First-principles data

* W2MoS6, sheet: PBEsol0 VBM depth below vacuum 6.59 eV
* Ga₂AlSbAs₂ in I4̄m2, #119, (100) face, t_film = 8.2 Å: r2SCAN VBM depth below vacuum 4.99 eV
* orthorhombic InS, (001) face, t_film = 7.9 Å: HSE06 VBM depth below vacuum 5.93 eV
* zinc-blende Si₀.₅Sn₀.₅, (110) face, 10.6 Å thick hydrogen-passivated film: PBEsol VBM depth below vacuum 4.49 eV
* r-BN, nanosheet, 1L: r2SCAN+rVV10 VBM depth below vacuum 6.04 eV
* P-AuBr, nanosheet, 3-layer: HSE06 VBM depth below vacuum 6.03 eV
* β-Ag₂Te, (010) face, t_film = 4.4 Å: r2SCAN+D4 VBM depth below vacuum 4.35 eV
* ZrTiS4 in P21/m, (010) surface, 7.5 Å film: PBEsol VBM depth below vacuum 6.34 eV